Simulation summary

| Formula | Space group | System | Theory | Remark | Result |
|---|---|---|---|---|---|
| AlN (aluminum nitride) | P63mc, #186 | ordered alloy with B substituting for 1 of 8 Al atoms, wurtzite, charge-neutral Al7BN8 supercell, space group P3m1, uniaxial tension along [0001], other stress components relaxed | DFT-r2SCAN | the structure may change to another form before the highest stress | transverse strain along [2-1-10] at 19.1% tensile strain -1.8 %; transverse strain along [2-1-10] at 20.3% tensile strain -1.7 %; transverse strain along [2-1-10] at 21.6% tensile strain -1.6 % |
| a-GaZnO (Ga:Zn = 2:1) | - | Zn atom (bonded to 4 O; 3.36 Å from the defect) at an O vacancy (charge 0; the missing O was bonded to 3 Ga; nearest metals Ga at 1.4 Å, Ga at 2.2 Å, Ga at 2.8 Å, Zn at 3.3 Å and Ga at 3.3 Å) | DFT-r2SCAN | not checked against measurements; a learned potential made the glass; with the core hole its sign may differ | Zn 1s BE shift (initial state only) vs. mean Zn BE of the defect-free film 0.24 eV; Zn 1s binding energy shift in the initial-state approximation, relative to the same atom without the defect 0.17 eV |
| In single adatom on wurtzite-structure ZnO (10-10), no adsorbates | - | - | transition-state theory on HSE06//r²SCAN+rVV10 with r²SCAN+rVV10's prefactor | the same calculation in r2SCAN+rVV10 missed its lab check on barriers; the program warned about an electronic state | single-path hopping rate in the most favourable direction at 25 °C 1.2e+10 s⁻¹; single-path hopping rate in the most favourable direction at 100 °C 3.2e+10 s⁻¹ |
| aqueous cleavage of the Si-O bond of Si(OH)2-O in the ring Si(OH)2O(SiH2O)3 (a cluster model of SiO2) by HO2⁻ (keeping its O-O bond) | - | with 3 extra explicit water molecules and 1 M etchant, via an associative route | B3LYP-D4/C-PCM | this method missed its lab check | G(top) − G(bottom) at 25 °C for the two points that set the ωB97M-V barrier 75.3 kJ mol⁻¹ |
| amorphous SiOCN with 11 at.% H (Si40O40N18C10H14 model) | - | reaction Si-N + CH3OH → Si-OCH3 + H-N of one molecule with one Si-N bond, reaction at one 1.75 Å bond selected for a low product state, where the attacked Si has 2 O and 2 N ligands and the departing N binds 3 Si at 125° and 126° to that bond | transition-state theory on r²SCAN+rVV10 | not checked against measurements; the glass is a bond-switching model; no tunnelling or back reaction | log10 of the pre-exponential factor in s⁻¹ at 900 °C, including the zero-point contribution 12.0 |
| rutile (titanium dioxide) | - | Ru-for-Ti substitution, M_tot = 2 μ_B at q = 0, M_tot = 1 μ_B at q = -1 | DD-r²SCAN + one-dimensional multiphonon theory with HSE06 coupling | depends on the cell's size; from an extrapolated curve; such values missed their lab check badly, and real capture can be far faster | direct multiphonon electron capture cross-section at 300 K, charge state 0 2.7e-17 cm² |
| β-silicon carbide | - | Rh-for-Si substitution, M_tot = 1 μ_B at q = 0, M_tot = 2 μ_B at q = -1 | HISS | such values missed their lab check | vertical photoionization energy for electron emission from charge state -1 0.66 eV; vertical optical emission energy, defect to valence band, charge -1 before capture 2.09 eV |
| amorphous In-Zn oxide (In:Zn = 2:1) | - | In atom (bonded to 6 O at 2.07 to 2.46 Å), defect-free, quenched sample 6 | LAK on r²SCAN geometries | such values missed their lab check, which had only other elements; a learned potential made the glass | quadrupole coupling constant C_Q of ¹¹⁵In 227 MHz |
| Si (silicon) | - | complex of a substitutional Pt atom and O at an interstitial site, M_tot = 1 μ_B at q = +1, M_tot = 0 μ_B at q = 0 | r²SCAN + one-dimensional multiphonon theory with HSE06 coupling | one charge would lose its carrier to a band; such values missed their lab check badly, and real capture can be far faster | direct MPE hole capture cross section at 300 K (initial charge 0) 2.9e-15 cm² |
| the reaction SiH3Cl* → SiH2Cl* + H* on Si/Ti-terminated Ti5Si3(0001) | - | - | RPBE//rev-vdW-DF2 | the program warned about an electronic state; the saddle has no imaginary mode on a rigid slab; the barrier may be too low, as DFT didn't follow the whole path; it probably has a faster way to split | activation energy from the adsorbed reactant 0.37 eV |
| rutile SnO2 | P42/mnm | N on O's site next to Ta on Sn's site, in its lowest form at each charge | DD-r²SCAN | the pair may not be bound; not checked against measurements | relaxation volume in charge state +1 with the Fermi level at the valence band maximum 1.3 Å^3; ΔV_rel (q = +1, EF = EC) 9.9 Å^3 |
| amorphous InGaZnO_x (In/Ga/Zn molar ratio 3/1/1) | - | O atom (bonded to 2 In, 1 Ga and 1 Zn; 3.08 Å from the defect) at interstitial H (charge -1; as a hydroxyl; nearest metals In at 2.3 Å, Zn at 2.3 Å, Zn at 2.6 Å, In at 2.7 Å and In at 2.8 Å) | DFT-r2SCAN | such values missed their lab check; a learned potential made the glass; it may ionize in a larger cell; metals trap two of the electrons, and in HSE06 such forms are almost never as stable as charge +1 | ¹⁷O quadrupole coupling C_Q (eQV_zz/h) -2.42 MHz; electric-field-gradient (EFG) asymmetry η 0.80 |
| surface reaction Al(CH3)Cl_ads → Al(CH3)_ads + Cl_ads on RuAl(110), Al/Ru termination | - | - | harmonic transition-state theory on rev-vdW-DF2 | this method missed its lab check on barriers | log10(k1/s⁻¹), forward step, T = 200 °C 11.5; log10(k1/s⁻¹), forward step, T = 300 °C 11.7; log10(k1/s⁻¹), forward step, T = 400 °C 11.8; log₁₀(k_−1/s⁻¹), reverse step, per site with θ = 1 for each reacting adsorbate, T = 300 °C 10.9 |
| Ni2Al3 | P-3m1 | Na on Ni's site | DFT-r2SCAN | not checked against measurements | solution energy of Na relative to bulk Na and bulk Ni 4.21 eV |
| polar o-HfO2 with 6.25% of the cations replaced by Gd and 1.56% of the O sites left vacant as compensation | - | εxx = εyy = +3% referred to the polar phase's (001) plane, this phase's own lowest-energy orientation, one SQS realization, Hf30Gd2O63 | DFT-r2SCAN | not checked against measurements | smallest of the three pseudocubic lattice parameters 4.981 Å; intermediate-length cell edge in the pseudocubic setting 5.201 Å; longest pseudocubic lattice parameter 5.425 Å |
| Ag atom inserted into amorphous La2O3 | - | charge state 0, averaged over the lowest-energy site in each cell | HSE06 on r²SCAN geometries | not checked against measurements; a learned potential made the glass; the glass settled further in some cells | solution energy relative to a free Ag atom -0.68 eV |
| fluorinated m-HfO2(-111) with 18.3 F/nm² | - | reaction Hf(OCH3)* + 3 F* → Hf vacancy + HfF3(OCH3)(g) at a top Hf atom (originally bonded to 6 F; already out on the surface, 6.3 Å from its lattice site), rebuilt surface, 1.31 nm² simulation cell | HSE06-D3(BJ)//r²SCAN+rVV10 | not checked against measurements; includes a rearrangement of the surface; the surface has many rebuilt forms, and lower ones may exist; the surface is metastable, as it has a lower form | ΔE_des of the etch product 2.71 eV |
| pristine NiSi(010) in the Pnma setting with b as the smallest lattice parameter | - | Hf atom (bonded to 4 N, and to Si and Ni of the surface) of intact adsorbed Hf(NMe2)4, 0.44 nm⁻² coverage | PBEsol ΔSCF on r²SCAN+rVV10 geometries | its lab check passed, but had no case like this; the thin slab distorts; the surface is metastable, as it has a lower form; partly dissociated, with a bond stretched by over 18%; its calibration, in a metal, may not carry over; less sure for a transition metal in a compound | Hf 4f7/2 binding energy (referenced to the Fermi level, calibrated to one measured line) 15.60 eV |
| the gas-phase ligand exchange NbHF4 + BH3 → NbH2F3 + BH2F | - | - | ωB97X-D3(BJ) | - | ΔS_rxn at 298 K and 1 bar 14.4 J/(mol K); vibrational zero-point term in ΔrH 3.5 kJ mol⁻¹ |
| polar o-Hf0.5Zr0.5O2 with 12.5% of the cations replaced by Ce | - | film orientation (001), biaxial strain +2%, one Hf14Zr14Ce4O64 SQS, switching path: uniform, polar ↔ spacer layer swap | DFT-r2SCAN | not checked against measurements | polarization switching barrier 8.5 meV per formula unit; energy difference between the reversed and initial states at fixed dopant positions 3.7 meV per formula unit; ½ΔP on switching, c-axis component 37.8 μC cm⁻² |
| NbSi2 | P6222 | interstitial Li | RPBE on r²SCAN geometries | not checked against measurements | E_sol(Li) vs. bulk Li 2.39 eV |
| orthorhombic Si2N2O (disilicon dinitride oxide) | Cmc21, #36 | complex of a C-for-N substitution and N on the O site, charge state -1, total spin 1/2, approximate point group C1 | DFT-HSE06 | - | net unpaired spin on all carbon atoms combined 0.75 electrons; net unpaired spin on all nitrogen atoms combined 0.15 electrons; net unpaired spin on all oxygen atoms combined 0.04 electrons; net unpaired spin on all silicon atoms combined 0.06 electrons |
| single Ta atom adsorbed on Mo(211) | - | - | r²SCAN+rVV10 | this method missed its lab check on metal adatoms; the slab's magnetism may be an artefact | adsorption energy relative to the free atom (negative = bound) -7.558 eV |
| Co at the Mo(110)/TaN(0001) coincidence interface with N-terminated WC-type TaN | - | solute coverage 1 atom per 1.05 nm², 15:14 coincidence cell, 0.4° rotation, TaN strained 1.4% and -0.7% | RPBE | the same calculation in r2SCAN missed its lab check; an idealized interface, with no sites tried inside the TaN; the fracture surfaces are metastable | effect of solute on work of separation, per solute atom, Rice-Wang (positive = cohesion-enhancing, negative = embrittling), Mo-side fracture surface carrying the solute -0.63 eV |
| otherwise unpassivated InAs(110) surface | - | reaction Al(CH3)2* → AlCH3* + CH3(g) (desorption of a radical) at a surface As atom, cell cross-section 1.57 nm² parallel to the surface | r²SCAN+rVV10 | not checked against measurements | desorption energy 2.77 eV |
| Co diffusion along the coincidence interface of Cu(111) with O-terminated α-quartz SiO2(0001) | - | matched at 4:1 surface cells, rotated by 0°, SiO2 strained by 2.8% and 2.8% | DFT-r2SCAN | this method missed its lab check; an idealized interface | segregation energy, E_seg, with respect to the most stable bulk site in Cu (negative for attraction) -0.35 eV |
| α-quartz silica | P3221, #154 | complex of a Zr-for-Si substitution and Li at an interstitial site, charge state 0, total spin 1/2, approximate point group C2 | DFT-HSE06 | - | net unpaired spin on all lithium atoms combined 0.01 electrons; net unpaired spin on all oxygen atoms combined 0.28 electrons; net unpaired spin on all silicon atoms combined 0.02 electrons; net unpaired spin on all zirconium atoms combined 0.69 electrons |
| diamond (carbon) | - | substitutional Hg atom, charge -1, spin 1/2, about C3v symmetry, nucleus: Hg with 4 C at 1.92 to 1.96 Å, part of the defect, 1.96 Å from the atom with the most spin | DD-PBE0 on HSE06 geometries | the isotropic part lacks core polarization | isotropic hyperfine constant a_iso of mercury-199 -594 MHz; anisotropic ¹⁹⁹Hg hyperfine constant b (A∥ = a + 2b) 344 MHz |
| decomposition of SiH3Cl* to SiH3* + Cl* on Co/Si-terminated CoSi(100) preloaded with 1.9 (Cp)/nm² | - | 1.56 nm² of surface per periodic cell | RPBE//rev-vdW-DF2 | the barrier may be too high, as the path starts above the reactants' lowest state | transition-state energy relative to the separately adsorbed products 0.64 eV; ETS relative to the gas-phase reactant -0.13 eV |
| Ge (germanium) | - | substitutional Bi atom, net charge +1 e | PBEsol (partly with r²SCAN force constants) + T-matrix | not checked against measurements; the host's gap nearly or wholly closes in this functional | lowest-lying phonon scattering resonance frequency, phase-shift derived, sharp or broad 1.5 THz |
| amorphous InGaZnO_x (In/Ga/Zn molar ratio 1/3/6) | - | H atom (neighbours Zn at 1.73 Å (which has 4 O), In at 2.03 Å (5 O); nearest O at 2.66 and 2.68 Å) at an O vacancy holding one H (charge 0; as H on metal; the missing O was bonded to 3 In and 1 Zn; nearest metals Zn at 2.3 Å, In at 2.3 Å, In at 2.3 Å, In at 2.6 Å and In at 3.0 Å) | HSE06 on r²SCAN geometries | a learned potential made the glass; it may ionize in a larger cell; this form is never the stable one in HSE06 | s-like net spin within the atom's PAW radius 0.015 electrons |
| GaN (gallium nitride) | - | complex of a Mn-for-Ga substitution and a S-for-N substitution, charge 0, Cs symmetry, local vibrational mode: the highest of 3, in a phonon gap | DFT-r2SCAN | its lab check passed, but had no case like this | harmonic isotope shift for ³²S → ³⁴S at the S atom of the defect -9.2 1/cm |